DFT results

Crystal, Space group, System, Functional, Remark, Result
YBiO4, I41/amd, -, PBE, doubtful, hole mass (harmonic mean over directions) 2.040 m_e
cubic perovskite LaAlO3, -, (001) plane strained biaxially by +0.8%, PBEsol, doubtful, hole mass (harmonic mean over directions) 0.882 m_e
SrGeS3, R3m, -, PBEsol, doubtful: the gap is so narrow that the bands may be inverted, hole mass (harmonic mean over directions) 0.865 m_e
GeSi2N4, Imma, (001) plane strained biaxially by -0.8%, GFN1-xTB (tight binding), -, "hole mass (harmonic mean over directions) 1.394 m_e; energy relative to the unstrained cell 1.647 meV/atom; mean in-plane stress, positive in tension -3.567 GPa"
GeSi4C5, I-4, -2% uniaxial strain along [110], LDA, -, "hole mass (harmonic mean over directions) 0.508 m_e; energy relative to the unstrained cell 5.347 meV/atom; uniaxial stress, positive in tension -8.244 GPa"
MgZnSSe, P3m1, -, PBE, -, hole mass (harmonic mean over directions) 0.444 m_e
Ba3HfTi2O9, Amm2, +2% uniaxial strain along [001], rSCAN, doubtful, hole mass (harmonic mean over directions) 1.715 m_e
Ge3Si3N8, C2, "ε_[100] = +0.5%, uniaxial", GLLB-SC, doubtful, hole mass (harmonic mean over directions) 1.519 m_e
Pb2HfSnO6, I4mm, at p = 2 GPa, AM05, -, hole mass (harmonic mean over directions) 0.635 m_e
cubic K2SnBr6, -, -, PBE, doubtful, hole mass (harmonic mean over directions) 1.236 m_e
kyanite (Al2SiO5), -, "ε_[001] = +1%, uniaxial", PBE, -, "hole mass (harmonic mean over directions) 2.529 m_e; energy relative to the unstrained cell 0.756 meV/atom; uniaxial stress, positive in tension 2.806 GPa"
Ga2SeS, P-6m2, "-3.6% equibiaxial strain in (0001), other strain components zero", LDA, -, "hole mass (harmonic mean over directions) 0.341 m_e; energy relative to the unstrained cell 29.06 meV/atom; mean in-plane stress, positive in tension -6.027 GPa"